First-principles data

Calculations on Mo2W3Ni (Amm2) (at 8 GPa) with r2SCAN yield a density of states within about 0.2 eV of the Fermi energy of 1.117 states/eV per atom.

Calculations on Ag4Au5Zn (P2/m) (+0.5% uniaxial strain along [100]) with HSE03+SOC yield a density of states within about 0.2 eV of the Fermi energy of 0.257 states/eV per atom.

Calculations on CaVCrB6 (Imm2, #44) (-0.8% biaxial strain in the (001) plane) with HSE12s yield a density of states within about 0.2 eV of the Fermi energy of 0.298 states/eV per atom, a strain energy of 1.754 meV atom⁻¹ and an average in-plane stress (σ_xx + σ_yy)/2 (tensile > 0) of -3.913 GPa.

With HSEsol, we obtain for Sc5SeS4 (Immm, #71) (-1.5% uniaxial strain along [100], other dimensions held) a density of states within about 0.2 eV of the Fermi energy of 0.413 states/eV per atom, a strain energy of 2.165 meV atom⁻¹ and a uniaxial tensile stress (negative in compression) of -2.731 GPa.

Calculations on beta-titanium with LDA yield a density of states within about 0.2 eV of the Fermi energy of 2.284 states/eV per atom and an average Fermi velocity of 2.995 10⁵ m/s.

Calculations on UNiSb2 (P4/nmm) with r²SCAN+SOC (remark: not the ground state) yield a density of states within about 0.2 eV of the Fermi energy of 0.805 states/eV per atom, a maximum site-projected spin moment of 2.082 Bohr magnetons and a largest magnitude of the atomic orbital moment μ_L of 1.230 Bohr magnetons.

With PBEsol, we obtain for BaEuIrZn6 (P3m1, #156) a density of states within about 0.2 eV of the Fermi energy of 0.682 states/eV per atom, a DOS spin polarization near E_F of 28.47 % and a maximum site-projected spin moment of 6.751 Bohr magnetons.

Calculations on Sc2PdCu (Fm-3m, #225) with r²SCAN+SOC yield a density of states within about 0.2 eV of the Fermi energy of 0.670 states/eV per atom and an average Fermi velocity of 5.347 10⁵ m/s.

Calculations on FeNiAl2 (P4/mmm, #123) with SCAN yield a density of states within about 0.2 eV of the Fermi energy of 0.430 states/eV per atom and an average Fermi velocity of 4.080 10⁵ m/s.

With rMS-RPBEl, we obtain for La2V2B3 (C2/m, #12) (on the lattice of La2V2C3) a density of states within about 0.2 eV of the Fermi energy of 0.625 states/eV per atom.

Calculations on Mn2Al (I4/mmm, #139) (+1% biaxial strain in the (110) plane, other dimensions held) with optPBE-vdW yield a density of states within about 0.2 eV of the Fermi energy of 0.990 states/eV per atom, an average Fermi velocity of 2.008 10⁵ m/s, a strain energy of 3.334 meV atom⁻¹ and an average in-plane stress (σ_xx + σ_yy)/2 (tensile > 0) of 4.558 GPa.

With HSE06+D3(BJ), we obtain for CrRhTe (Cmcm) (at 4 GPa) a density of states within about 0.2 eV of the Fermi energy of 0.282 states/eV per atom, a G_H of 76.81 GPa, an E_VRH of 188.4 GPa and a Poisson's ratio from the Hill-averaged bulk and shear moduli of 0.226.

Calculations on ZrNbGe (P4/nmm, #129) with PBEsol yield a density of states within about 0.2 eV of the Fermi energy of 0.412 states/eV per atom.

Calculations on Ti3NbCu2 (P4/mmm, #123) (+1.2% biaxial strain in the (100) plane) with PBEsol yield a density of states within about 0.2 eV of the Fermi energy of 1.472 states/eV per atom and an average in-plane stress (σ_xx + σ_yy)/2 (tensile > 0) of -0.549 GPa.

Calculations on Pd2S (P6_3/mmc, #194) with r2SCAN yield a density of states within about 0.2 eV of the Fermi energy of 0.555 states/eV per atom.

Calculations on Hf2TlC MAX phase with rSCAN yield a density of states within about 0.2 eV of the Fermi energy of 0.232 states/eV per atom.